GGA-PBE predicts that HfZr3N4 [Pm-3m] (remark: doubtful: it includes the strain energy of another functional's geometry) has a mixing energy relative to ZrN and HfN in the Fm-3m structure of -7.729 meV per atom.